Calculated properties

Crystal	Space group	Case	Theory	Density of states within about 0.4 eV of the Fermi level [states/eV per atom]
TaNbIr6	P-3m1	2 + 2 superlattice	HSE	0.270
hcp Lu	-	-	GGA-PBEsol	1.466